First-principles data

r2SCAN+rVV10 predicts that a vacuum-separated Hf0.5Zr0.5O2 (101) slab containing 6 cation planes and constructed from the tetragonal structure (space group P42/nmc) (indexed on a 3.6 × 3.6 × 5.2 Å cell, Hf and Zr in alternate planes, bare, 1 Ba for Hf and 1 O vacancy per 45 Å² cell, dopants in the outermost cation layer) (remark: not checked against measurements; the doped film is only metastable) has a mean Ba ECoN of 6.7, an avg. bond length (Ba) of 2.620 Å, an average atoms-in-molecules (AIM) charge on barium of 1.59 e, a separation of the closest Ba–V_O pair of 4.13 Å and a mean change of the bond vectors well away from the dopants of 0.02 Å.